Calculated properties

Q: What does PBEsol give for a neutral Cl vacancy in Sb3O4Cl (P2/c) (32-atom cell)?
A: The net spin moment of the cell is 1 μB.

Task: estimate the r2SCAN+D3(BJ) result for a titanium atom occupying a mercury lattice site (Ti_Hg) in Cu2HgSnTe4 (I-42m) (on 1 of 4 sublattice sites) (remark: doubtful).
Answer: net spin moment of the cell 0.444 μB and largest spin moment on one atom 0.681 μB

Task: estimate the optPBE-vdW result for a neutral arsenic vacancy (V_As) (next to 3 Al and 1 In) in InGaAlAs3 (P3m1) (24 atoms per supercell) (remark: doubtful: the moment doesn't fit the electron count, so bands are partly filled on this k-mesh).
Answer: net spin moment of the cell 0.888 μB and largest spin moment on one atom 0.043 μB

Q: What does r2SCAN give for a phosphorus atom occupying an oxygen lattice site (P_O) (3-fold site) in cobalt(II) sulfate (Pnma) (on 1 of 32 sublattice sites) (remark: not the ground state)?
A: The net spin moment of the cell is 21 μB and the largest spin moment on one atom is 2.650 μB.

Task: estimate the r2SCAN result for a neutral cadmium vacancy (V_Cd) (next to 3 Se and 1 Te) in MgCd4Se2Te3 (Cm) (30 atoms per supercell) (remark: doubtful: the moment doesn't fit the electron count, so bands are partly filled on this k-mesh).
Answer: net spin moment of the cell 1.405 μB and largest spin moment on one atom 0.263 μB

Task: estimate the PBEsol result for a neutral Sr interstitial in Sr2V2O7 (P-1) (44-atom cell).
Answer: net spin moment of the cell 2 μB and largest spin moment on one atom 0.536 μB

Task: estimate the rVV10 result for an iridium atom occupying a tin lattice site (Ir_Sn) (6-fold site) in tritin tetroxide (P2_1/c) (on 1 of 12 sublattice sites).
Answer: net spin moment of the cell 1 μB and largest spin moment on one atom 0.525 μB

Task: estimate the r2SCAN result for a magnesium atom occupying a sodium lattice site (Mg_Na) (site 1 of 2) in Na2InRhO4 (P2/m) (on 1 of 8 sublattice sites).
Answer: net spin moment of the cell 1 μB and largest spin moment on one atom 0.720 μB